Computed values

compound & space group & case & functional & bond distance r_Ga–Sb (bond with the largest elongation, ε$_{tensile}$ = 15%) [Å] & bond distance r_Ga–Sb (bond with the largest elongation, ε$_{tensile}$ = 18%) [Å] \\
\hline
gallium(III) antimonide & F-43m & under uniaxial strain perpendicular to (111), in-plane lattice parameters fixed & r2SCAN & 3.039 & 3.169 \\